Computed values

BrCoO₆Sr (P312) was studied in GGA-PBEsol (remark: without LO-TO splitting), where its highest optical phonon frequency at Γ equals 694 cm^-1. Within GGA-PBEsol, Cs2MgH4 (I4/mmm) (-1.2% biaxial strain in the (100) plane) is found to have a calculated smallest valence-to-conduction band gap at the same k-point of 3.134 eV. BaCd₂O₃ (Immm) was studied in HSE, where its calculated band-gap energy equals 1.6 eV. Cs2ZrBr5I (I4mm) (+0.8% biaxial strain in the (100) plane) was studied in r²SCAN, where its lattice parameter c equals 11.24 Å, its theoretical density equals 4.164 g/cc, its ⟨dNN⟩ equals 2.953 Å, its distance from iodine to the closest atom in its first coordination shell equals 2.900 Å, its distance from I to its farthest first-shell neighbor equals 2.900 Å and its strain perpendicular to the (100) plane equals -0.475 %. Within SCAN, NaLi2YP2 (P-3m1) is found to have a calculated smallest valence-to-conduction band gap at the same k-point of 1.750 eV. Within PET-OMAD-S+D3(BJ) (machine-learned potential), Mo₃S₈W (P6̄m2) (shear strain of +3.38% between the [11̄00] and [0001] directions) is found to have a strain energy of 1.397 meV per atom and a σ_shear of 0.745 GPa. Within HSE12s, Bi₂GeO₅ (Cmc2₁) ((100) in-plane biaxial strain of +1.5%, no out-of-plane cell relaxation) is found to have a calculated band-gap energy of 3.9 eV. Experimentally, Bi2GeO5 (orthorhombic, Cmc21) has an optical gap of 3.35 eV (powder, nanostructure, from absorption edge near 370 nm, nanosheet microflowers, UV-vis diffuse reflectance). Within r²SCAN, AgI₄Rb₂Tl (P2/m) (at the lattice parameters of Rb₂KTlI₄) (remark: without LO-TO splitting) is found to have a highest optical phonon frequency at Γ of 115 cm^-1.